Computed values

HSE06 ΔSCF on r2SCAN+rVV10 geometries gives an O atom (in CO; bonded to C) of reacted CO (turned into C2H3O (with CH3 from the slab, on Si)) on amorphous SiO2 with 2.1 OSiMe3 and 2.1 OH per nm² (coverage 0.69 per nm²) (remark: its lab check passed, but had no case like this; one small patch, and a learned potential made the glass; the surface is metastable, as it has a lower form; other products may be lower) an O 1s BE (vs. E_vac of the adsorbate-free surface, one-point calibration to experiment) of 536.57 eV and a ΔBE(O 1s) vs. the substrate peak of -0.98 eV.